Computed values

| Compound | Space group | System | Functional | Transient electron drift velocity averaged over the initial 50 nm at 32 kV/cm [10⁷ cm/s] | Longitudinal electron mobility (∥ E, Monte Carlo) [cm²/(V s)] |
|---|---|---|---|---|---|
| AlGaHgGeAs4 | I-4 | bands: hse06, direction: fastest, kelvin: 300, field: 32, length: 50 | ensemble Monte Carlo (on r²SCAN's valleys corrected by HSE06) | 4.28 | 13000 |